Simulation summary

| compound | symmetry | theory | compression modulus [GPa] |
|---|---|---|---|
| tetragonal Co-Pt-Pd compound CoPt2Pd | P4/mmm | MACE-MPA-0 (machine-learned potential) | 227 |
| tetragonal Ti-Co-Ir compound Ti8Co7Ir | I4/mmm | PET-OMat-S (machine-learned potential) | 158 |
| orthorhombic gallium aluminum arsenide (GaAl2As3) | Cmc2_1 | PBEsol | 72 |
| monoclinic Pd3AsSe | C2/m | PBEsol | 97 |